DFT results

According to r2SCAN meta-GGA, Si DB with Si_2O backbonding near the interface of Al₂O₃/SiO₂/Si(001) (0.5 Å into the Si from interface 4, the lower (001) face of Si against SiO2) (remark: one site in one model; the same calculation in HSE06 failed its lab check) has an effective correlation energy U (charge 0) of 0.89 eV.
According to scalar-relativistic r2SCAN, the N–Cl pair (neutral atoms, isolated) (lowest electronic state found, the interaction energy over the bare nuclei's repulsion) (remark: not checked against measurements) has a screening function (0.8 Å apart) of 0.0319, a screening function (0.9 Å apart) of 0.0192, a screening function (1 Å apart) of 0.0107, a screening function (1.1 Å apart) of 0.00514, a screening function (1.2 Å apart) of 0.00164 and a screening function (1.3 Å apart) of -0.000536.
According to rev-vdW-DF2, the reaction MoH2(EtCp)2* → MoH2(cyclo[C(CH2CH2)CHCHCHCH])(EtCp)* + H* on Mo(110) (remark: it probably has a faster way to split) has a C-H distance in the transition state (breaking bond) of 1.54 Å, a magnitude of the transition state's imaginary frequency (rigid slab) of 1079 cm-1, a net Bader charge on the adsorbate in the transition state of -1.84 e and a zero-point correction to the forward barrier of -0.18 eV.
At the r2SCAN ΔSCF on r2SCAN+rVV10 geometries level, a Zr atom (bonded to 4 Cl, and to N of the surface) of intact adsorbed ZrCl4 on β-Si3N4(0001) with 6.0 NH2 and 6.0 NH per nm² (coverage 0.67 per nm²) (remark: not checked against measurements; less sure for a transition metal in a compound) shows an initial-state part of the Zr 3d5/2 shift (relative to Zr bonded to 4 Cl in gaseous ZrCl4) of -1.40 eV.
At the r2SCAN meta-GGA level, slip by 1/2[110] on (001) in AlSb (space group F-43m) (between atomic planes 1.54 Å apart) shows a slip vector length of 4.368 Å.
At the optB86b-vdW on r2SCAN geometries level, Li on Ni's site in NiSi (space group Pnma) (remark: not checked against measurements) shows a solution energy (against bulk Li and bulk Ni) of 1.62 eV.
According to HSE06 (relaxed in HSE06), an O vacancy that has trapped two H in amorphous In–Ga–Zn oxide of composition In:Ga:Zn = 3:2:1 (mean over sites) (remark: a learned potential made the glass; not checked against measurements; in r2SCAN it would probably ionise first at some sites; a larger cell would probably lower r2SCAN's barrier at some sites) has a lowest single-hop barrier (charge 0, from two H on metals to H2) of 1.34 eV.
According to PBEsol + Landauer transport, a symmetric [1-10] tilt grain boundary on the (112) plane of C11b MoSi₂ containing Al in place of Si (1.22 solute atoms per nm²) (remark: the same calculation in r2SCAN missed its lab check on pure metals' clean boundaries; may not be converged; sensitive to the cell, as the crystal has few channels) has a specific resistance added to the clean boundary's of 2.6 fΩ m², a specific resistance of 16.3 fΩ m², a mean electron reflection probability of 70.1 % and a Landauer conductance per area of 0.04309 ×10¹⁵ S/m².
According to rev-vdW-DF2//r2SCAN+rVV10, the reaction Hf(NMe2)4 → Hf(NMe2)3* + NMe2* (Hf(NMe2)4 = tetrakis(dimethylamido)hafnium) at a full inhibitor layer of hexanethiol (bound by HexSH → C6H13S* + ½ H2; 5.7 per nm²) on Ru(0001) (clean surface) (1.57 nm² cell) (remark: not checked against measurements; from a constrained structure, not a true saddle; the inhibitors move aside, over an unknown barrier) has a transition-state energy (relative to the separated reactants) of 8.65 eV, an activation barrier (from the adsorbed state) of 9.06 eV and a shift of the transition-state energy by the inhibitor (inhibited less uninhibited surface, each at its best site) of 11.21 eV.
At the LAK on r2SCAN geometries level, an O atom (bonded to 2 In and 2 Zn at 1.92 to 2.18 Å) in amorphous In-Ga-Zn oxide (In:Ga:Zn = 3:1:1) (defect-free, quenched sample 4) (remark: such values missed their lab check; a learned potential made the glass) shows a quadrupole coupling C_Q of ¹⁷O of 2.38 MHz.
At the transition-state theory on optB88-vdW//r2SCAN+rVV10 level, the reaction Hf(OtBu)4 → C16H35HfO4* + H* (by C-H scission; Hf(OtBu)4 = tetrakis(tert-butoxo)hafnium) at a full inhibitor layer of butylphosphonic acid (bound by BuPO3H2 → PC4H10O3* + ½ H2; 5.4 per nm²), less one molecule per cell, on bare Cu(111) (1.48 nm² cell, gas at 10 Pa) (remark: not checked against measurements; a surface atom is drawn up, over an unknown barrier; from a constrained structure, not a true saddle; the inhibitors move aside, over an unknown barrier; the reference layer relaxed to a lower form; with estimated vibrations) shows a log10 of the rate constant of the reaction from the adsorbed state in s⁻¹ (250 °C) of -17.2.
At the HSE06 + transition-state theory with a kT/h prefactor level, a normal Si-Si bond near the interface between SiO₂ and Si₀.₅Ge₀.₅(001) strained to the Si lattice constant (1.6 Å into the Si0.5Ge0.5 from interface 1, total charge +1, reaction: Si-H-Si → Si-Si + H on a nearby anion) (remark: one path at one site in one model; the products have a lower arrangement; not checked against measurements) shows a log10 of the zero-point-corrected reverse rate per second (at 125 °C) of 3.9 and a log10 of the zero-point-corrected reverse rate per second (at 400 °C) of 7.8.